First-principles data

We ran GGA-PBEsol on a two-dimensional (2D) nanosheet of In<sub>4</sub>Ga<sub>2</sub>Se<sub>5</sub>S (remark: doubtful) and found that its electron affinity is 4.28 eV.

We ran r²SCAN on a sheet of WSSe (remark: doubtful) and found that its electron affinity is 3.65 eV.

When a two-dimensional (2D) nanosheet of ZrPI is calculated with LDA (remark: doubtful), the electron affinity is 4.95 eV.

When a two-dimensional (2D) nanosheet of SnPt<sub>2</sub>SSe<sub>5</sub> (in-plane uniaxial ε = +1%, ⊥ shortest lattice translation, other dimensions kept constant) is calculated with GGA-PBEsol (remark: doubtful), the electron affinity is 4.58 eV.

When a two-dimensional (2D) nanosheet of BiInTe<sub>3</sub> is calculated with rSCAN (remark: doubtful), the electron affinity is 4.02 eV.

When a sheet of Sb2S3 (+1.6% uniaxial strain along a shortest lattice vector) is calculated with GGA-PBE, the electron affinity is 5.30 eV.

When a sheet of Cd3ZnCl8 is calculated with r²SCAN, the electron affinity is 3.15 eV.

When a two-dimensional (2D) nanosheet of PbSeO<sub>3</sub> (lead(II) selenite) (strained +1.5% along both in-plane axes) is calculated with WC, the electron affinity is 2.36 eV.

When a sheet of CaHCl is calculated with GGA-PBEsol, the electron affinity is 2.62 eV.

We ran optB88-vdW on a two-dimensional (2D) nanosheet of PdPtSe<sub>2</sub>S<sub>2</sub> and found that its electron affinity is 4.26 eV.

We ran PW91+SOC on a sheet of LaYGeI2 (-0.75% biaxial strain in its plane) (remark: doubtful) and found that its electron affinity is 4.55 eV.

When a two-dimensional (2D) nanosheet of Bi<sub>2</sub>Te<sub>2</sub>S (strained +4% along both in-plane axes) is calculated with GGA-PBEsol, the electron affinity is 5.03 eV.